compound	space group	system	theory	a_iso(¹⁷O) [MHz]	¹⁷O axial hyperfine parameter b with A∥ = a + 2b [MHz]	¹⁷O nuclear quadrupole coupling e²Qq/h [MHz]	site spin magnetisation (Voronoi-cell integration) [electrons]
sapphire (Al2O3)	-	Al vacancy (VAl), charge -1, spin 1, about C1 symmetry, nucleus: O with 3 Al at 1.76 to 1.86 Å, 2.82 Å from the atom with the most spin	DD-PBE0 on HSE06 geometries	-1.25	-1.44	2.95	0.014
monoclinic HfO2	P21/c	Co on Hf's site, charge -2, spin 3/2, about C1 symmetry, nucleus: O with 3 Hf at 2.10 to 2.19 Å and 1 Co at 2.22 Å, 2.22 Å from the atom with the most spin	DD-PBE0 on HSE06 geometries	-9.74	-2.07	-0.71	0.026